DFT results

gas-phase dissociative electron attachment e⁻ + Zr(NEtMe)3 → Zr(NEtMe)2 + NEtMe⁻
functional: B2GP-PLYP-D3(BJ)//ωB97X-D3(BJ)
remark: not checked against measurements; a ground state's spin is unsure
0 K thermochemical limit for the reaction: 3.39 eV